Calculated properties

α-cristobalite SiO2(101) slab terminated with chlorine at 4.9 atoms/nm², reaction Ru(tmm)(CO)3 → Ru(tmm)(CO)2* + CO (Ru(tmm)(CO)3 = tricarbonyl(trimethylenemethane)ruthenium), 1.63 nm² periodic slab model by r²SCAN+rVV10 => Ru–Cl bond length of the newly formed bond in the product 2.56 Å